First-principles data

At the HSE06 level, CuIn2AsTe2 in I-4m2 shows a lattice thermal conductivity along a at 300 K by the Boltzmann equation in HSE06 of 9.10 W/(m K), a lattice thermal conductivity along b at 300 K by the Boltzmann equation in HSE06 of 9.10 W/(m K), a lattice thermal conductivity along c at 300 K by the Boltzmann equation in HSE06 of 5.93 W/(m K), a free path beyond which half of the heat is carried at 300 K by the Boltzmann equation in HSE06 of 104.6 nm, a mean lattice thermal conductivity with one isotope of each element at 300 K by the Boltzmann equation in HSE06 of 8.13 W/(m K) and a share of the heat-carrying phonons' scattering that is by four-phonon collisions at 300 K by the Boltzmann equation in HSE06 of 16.2 %.
At the HSE06 level, Al3CuAs2Se2 in P-4m2, #115 shows a lattice thermal conductivity along a at 300 K by the Boltzmann equation in HSE06 of 11.52 W/(m K), a lattice thermal conductivity along b at 300 K by the Boltzmann equation in HSE06 of 11.52 W/(m K), a lattice thermal conductivity along c at 300 K by the Boltzmann equation in HSE06 of 5.21 W/(m K), a free path beyond which half of the heat is carried at 300 K by the Boltzmann equation in HSE06 of 100.8 nm, a mean lattice thermal conductivity with one isotope of each element at 300 K by the Boltzmann equation in HSE06 of 9.54 W/(m K) and a share of the heat-carrying phonons' scattering that is by four-phonon collisions at 300 K by the Boltzmann equation in HSE06 of 14.3 %.